Calculated properties

WZrS3Se in P3m1 (at 6 GPa) was studied in GFN1-xTB (tight binding), where its volume equals 18 Å³/atom.